DFT results

r²SCAN+rVV10 run on CsAuPuSe₃ (Cmcm) finished: electron effective mass m* = 9.10 m₀
r²SCAN run on Th₃P₄ (I-43d) finished: electron effective mass m* = 0.35 m₀
r²SCAN run on Na₃SmTm₂O₆ (C2/m) finished: electron effective mass m* = 0.44 m₀
r²SCAN run on Cu₃WO₆ (Pa-3) finished: electron effective mass m* = 8.60 m₀
r²SCAN+rVV10 run on SrLa₂Te₄ (Imma) finished: electron effective mass m* = 0.46 m₀
r²SCAN+rVV10 run on K₃AuSe₂ (R-3c) finished: electron effective mass m* = 0.42 m₀
r²SCAN+rVV10 run on C₈H₆Br₂HgN₄ (P2₁/c) finished: electron effective mass m* = 3.40 m₀
r²SCAN run on Rb2BaP2O7 (R32) finished: electron effective mass m* = 0.53 m₀
r²SCAN+rVV10 run on Cs₂BaPb₂S₄ (C2/m) finished: electron effective mass m* = 0.47 m₀
r²SCAN+U run on MgNiGa4O8 (R3m) finished: electron effective mass m* = 0.28 m₀
r²SCAN+U run on Li₄CoSiO₆ (C2) finished: electron effective mass m* = 14.00 m₀
r²SCAN+rVV10 run on CdAlSbS (R3m) finished: electron effective mass m* = 0.18 m₀
r²SCAN run on BaSr3Pu2N6 (C2/m) finished: electron effective mass m* = 9.60 m₀
r²SCAN run on FrHg₃F₇ (C2/m) finished: electron effective mass m* = 0.43 m₀
r²SCAN+rVV10 run on NaBaYBr6 (P-31c) finished: electron effective mass m* = 3.60 m₀
r²SCAN+U run on BaMn(CO₃)F₂ (P6₃/m) finished: electron effective mass m* = 3.50 m₀